Calculated properties

Task: estimate the r2SCAN molecular dynamics result for one impact of a neutral 5 eV H atom on unsupported ML h-BN (incident along the normal, aimed at a point 0.1 Å from the highest B atom, on a line that passes 0.10 Å from B at the top and 1.38 Å from N at the top, slab at 0 K) (remark: not checked against measurements; one trajectory, not a mean).
Answer: substrate broken-bond count (final state) 0.00

Task: estimate the r2SCAN molecular dynamics result for one impact of a neutral 15 eV Ar atom on surface-chlorinated monoclinic HfO₂(1̄11), Cl coverage 2.3 terminal + 6.9 bridging per nm² (incident along the normal, aimed at a point 0.1 Å from the highest atom, which is Cl, on a line that passes 0.07 Å from Cl 2.1 Å above the top and 0.70 Å from Hf 0.2 Å below the top, slab at 0 K) (remark: not checked against measurements; one trajectory, not a mean).
Answer: substrate broken-bond count (final state) 0.00

Task: estimate the r2SCAN molecular dynamics result for one impact of a neutral 15 eV Ar atom on bare a-Al₂O₃ (normal incidence, aimed 0.1 Å from the highest Al atom, along a line passing 0.10 Å from Al 0.5 Å below the top and 1.69 Å from O at the top, slab at 0 K) (remark: not checked against measurements; one trajectory, not a mean; a learned potential made the glass).
Answer: number of slab bonds broken and not re-formed between the remaining atoms after relaxation 1 and new-bond count of the slab between retained atoms, after relaxing 3

Task: estimate the r2SCAN molecular dynamics result for one impact of a neutral 25 eV Ar atom on α-cristobalite SiO₂(101) slab with 4.9 OCH₃ per nm² on its surface (0° incidence, aim 0.1 Å from the highest Si atom, line of flight 1.24 Å from H at +1.9 Å and 1.33 Å from C at +0.8 Å relative to the top, T_slab = 0 K) (remark: not checked against measurements; one trajectory, not a mean).
Answer: number of slab bonds broken and not re-formed between the remaining atoms after relaxation 0.00 and new-bond count of the slab between retained atoms, after relaxing 0.00

Task: estimate the r2SCAN molecular dynamics result for one impact of a neutral 25 eV H atom on pristine tungsten (110) surface (at normal incidence, lateral offsets 0.87 Å from W at the top and 0.84 Å from W 2.1 Å down from the top, surface at 0 K) (remark: not checked against measurements; a longer run might end differently; one trajectory, not a mean; leaves out the loss to the electrons, which may be larger).
Answer: substrate broken-bond count (final state) 0.00